Formula  Method  E_CBM − E(last level) [eV]  Common logarithm of the dark current [A/cm²]
sulfur–aluminum complex in a silicon layer of thickness 15 µm and dopant density 1×10¹⁴ cm⁻³  VASP (PBE, full mesh)  0.402  -17.0